crystal, system, method, remark, result
"Si(100)-(2×1), with one H on each dimer atom", "etch step (*Ge)2(*GeH)SiF + HF(g) + H2O(g) → (*Ge)2SiF2 + *GeH2 + H2O(g) (HF breaking the Si-Ge dimer bond, with H2O as the proton's relay; Ge in place of three of the site's Si neighbours), 1.18 nm² cell", RPBE//r2SCAN+rVV10, not checked against measurements, "co-adsorption energy of both molecules before reaction (negative if bound) -0.28 eV; reaction energy (from the separated reactants to the separated products) -0.83 eV; reaction energy (from the separated reactants to the adsorbed products, before desorption) -0.76 eV; desorption energy of the gaseous product -0.07 eV"
α-cristobalite SiO2(101) with 4.9 Si-H per nm², "etch step (*O)3SiH + HF(g) + HF(g) → (*O)3SiF + HF(g) + H2(g) (HF replacing H, with a second HF as the proton's relay), cell area 1.63 nm²", RPBE//r2SCAN+rVV10, not checked against measurements, "co-adsorption energy of both molecules before reaction (negative if bound) -0.26 eV; reaction energy (from the separated reactants to the separated products) -1.24 eV; reaction energy (from the separated reactants to the adsorbed products, before desorption) -1.29 eV; desorption energy of both gaseous products 0.05 eV"